First-principles data

## Co$_{3}$Pt$_{2}$ (space group P$\bar{3}$m1)
DFT-PBEsol results
mean density of states in a window of roughly ±0.2 eV centred on E$_{F}$: 1.450 states/eV per atom
spin polarisation in the vicinity of the Fermi level: -78.94 %
C11: 220.5 GPa
C12: 233.7 GPa
C13: 119.7 GPa
C33: 370.5 GPa

## A15 Nb$_{3}$Sn
OFR2 results
mean density of states in a window of roughly ±0.2 eV centred on E$_{F}$: 1.482 states/eV per atom

## CrNb$_{7}$ (space group I4/mmm)
DFT (LDA) results
mean density of states in a window of roughly ±0.2 eV centred on E$_{F}$: 1.269 states/eV per atom

## A15 GeV$_{3}$
HSE12 results
mean density of states in a window of roughly ±0.2 eV centred on E$_{F}$: 0.678 states/eV per atom

## CrFeSe$_{6}$Sr$_{2}$ (space group Fm$\bar{3}$m)
DFT-PBEsol results
mean density of states in a window of roughly ±0.2 eV centred on E$_{F}$: 0.931 states/eV per atom
spin polarisation in the vicinity of the Fermi level: 15.28 %
max. atomic spin moment m$_{s}$: 2.789 μ_B

## B$_{3}$Ga$_{2}$N$_{3}$P$_{2}$ (space group I$\bar{4}$m2), at a pressure of 9 GPa
DFT-r2SCAN results
remark: doubtful: the cell's symmetry or starting geometry may have kept it from a lower structure
mean density of states in a window of roughly ±0.2 eV centred on E$_{F}$: 0.281 states/eV per atom

## B$_{3}$Zr$_{2}$ (space group Cmcm), -1% uniaxial deformation along [001]
DFT-PBEsol results
mean density of states in a window of roughly ±0.2 eV centred on E$_{F}$: 0.385 states/eV per atom
E(ε) − E(0): 1.763 meV/atom
tension-positive uniaxial stress: -4.941 GPa

## K$_{2}$N$_{2}$Ti (space group P$\bar{3}$m1)
N12-SX results
mean density of states in a window of roughly ±0.2 eV centred on E$_{F}$: 0.231 states/eV per atom

## HfSi$_{4}$TaW$_{2}$ (space group Pmmm)
DFT-r2SCAN results
mean density of states in a window of roughly ±0.2 eV centred on E$_{F}$: 0.499 states/eV per atom

## Pt2CuAl4 (space group I4/mmm), on the lattice of Co2CuAl4
r2SCAN+rVV10 results
mean density of states in a window of roughly ±0.2 eV centred on E$_{F}$: 0.294 states/eV per atom

## IrCo3Ag3Cu (space group P-4m2)
DFT-PBEsol results
mean density of states in a window of roughly ±0.2 eV centred on E$_{F}$: 1.065 states/eV per atom
spin polarisation in the vicinity of the Fermi level: -65.86 %
max. atomic spin moment m$_{s}$: 1.793 μ_B
volumetric magnetocrystalline anisotropy K$_{mc}$ (positive for easy axis, negative for easy plane): 0.870 MJ/m³
μ$_{orb}$ of the most magnetic element: 0.087 μ_B

## PdPt$_{2}$Sb$_{2}$ (space group R$\bar{3}$m), +2% uniaxial deformation along [11$\bar{2}$0]
DFT (LDA) results
mean density of states in a window of roughly ±0.2 eV centred on E$_{F}$: 0.374 states/eV per atom

## CaOsN3 (space group Cmcm)
OFR2 results
mean density of states in a window of roughly ±0.2 eV centred on E$_{F}$: 0.438 states/eV per atom

## Co$_{2}$Sn$_{4}$Zn (space group R$\bar{3}$m)
HISS results
mean density of states in a window of roughly ±0.2 eV centred on E$_{F}$: 0.323 states/eV per atom

## WReSeS3, two-dimensional (2D) nanosheet
r2SCAN+rVV10 results
mean density of states in a window of roughly ±0.2 eV centred on E$_{F}$: 0.467 states/eV per atom

## USn (space group P4/mmm)
OFR2 results
remark: doubtful: it relaxed to a cell whose proportions differ from the given one's by over 8%
mean density of states in a window of roughly ±0.2 eV centred on E$_{F}$: 1.996 states/eV per atom
average band velocity magnitude at E$_{F}$: 2.042 10⁵ m/s
spin polarisation in the vicinity of the Fermi level: 64.33 %
max. atomic spin moment m$_{s}$: 2.859 μ_B

## Au$_{6}$InSn (space group Cmmm), shear strain of +1.5% between the [100] and [010] directions
AM05 results
mean density of states in a window of roughly ±0.2 eV centred on E$_{F}$: 0.371 states/eV per atom

## Cd$_{3}$GeO (space group Pm$\bar{3}$m)
rMGGAC results
mean density of states in a window of roughly ±0.2 eV centred on E$_{F}$: 0.274 states/eV per atom

## Ni$_{7}$W (space group Fm$\bar{3}$m), +1.6% uniaxial deformation along [111]
DFT-HSE06 results
mean density of states in a window of roughly ±0.2 eV centred on E$_{F}$: 0.299 states/eV per atom
spin polarisation in the vicinity of the Fermi level: -51.83 %

## CoCuNiW (space group F$\bar{4}$3m), lattice parameters set to WRhCoCu values
WC results
remark: doubtful
mean density of states in a window of roughly ±0.2 eV centred on E$_{F}$: 0.906 states/eV per atom
max. atomic spin moment m$_{s}$: 0.900 μ_B

## FeIn$_{4}$ (space group Im$\bar{3}$m)
PBEsol+SOC results
remark: doubtful
mean density of states in a window of roughly ±0.2 eV centred on E$_{F}$: 0.414 states/eV per atom

## Bi$_{2}$Ru (space group C2/m)
vdW-DF3-opt1 results
mean density of states in a window of roughly ±0.2 eV centred on E$_{F}$: 0.652 states/eV per atom

## Al$_{2}$Au$_{2}$Mg$_{2}$Sr (space group R$\bar{3}$m)
HISS results
mean density of states in a window of roughly ±0.2 eV centred on E$_{F}$: 0.424 states/eV per atom

## Ga$_{2}$Mg$_{3}$Pd$_{4}$ (space group P$\bar{3}$m1), biaxial ε$_{∥}$ = -2.4%, (0001) plane
DFT (LDA) results
mean density of states in a window of roughly ±0.2 eV centred on E$_{F}$: 0.373 states/eV per atom